{"compound": "interstitially incorporated Mo in amorphous Ta3N5", "system": "charge +3, mean over cells' lowest sites", "method": "r2SCAN", "remark": "a learned potential made the glass", "Bader charge of Mo [e]": 1.90, "net spin moment [μB]": 1}